Calculations on trigonal Zn6SeTe5 (space group P3m1) with vdW-DF-cx yield a calculated lowest direct bandgap of 0.954 eV.